DFT results

| Formula | Symmetry | Case | Functional | Result |
|---|---|---|---|---|
| Sn4SiGe5 | No. 160 | - | PBEsol+SOC | density of states within about 0.2 eV of the Fermi level 0.108 states/eV per atom |
| Hf2TiN3 | No. 71 | - | DFT (PBEsol) | density of states within about 0.2 eV of the Fermi level 0.371 states/eV per atom |
| ZrV5O3 | No. 157 | - | optB88-vdW+SOC | density of states within about 0.2 eV of the Fermi level 0.841 states/eV per atom |
| ScZrSnC | No. 187 | - | HSE06 hybrid DFT | density of states within about 0.2 eV of the Fermi level 0.291 states/eV per atom |
| V2WTa2 | No. 166 | - | OFR2 | density of states within about 0.2 eV of the Fermi level 1.331 states/eV per atom |
| VAu4 | I4/mmm | +3% biaxial strain in the (001) plane | HSE06 hybrid DFT | density of states within about 0.2 eV of the Fermi level 0.438 states/eV per atom; energy relative to the unstrained cell 9.667 meV/atom; mean in-plane stress, positive in tension 3.066 GPa |
| Mo5RuAgAl | No. 25 | - | HSE06 hybrid DFT | density of states within about 0.2 eV of the Fermi level 0.425 states/eV per atom |
| Zr2Hf3Ir | No. 166 | - | r2SCAN+rVV10 | density of states within about 0.2 eV of the Fermi level 0.955 states/eV per atom |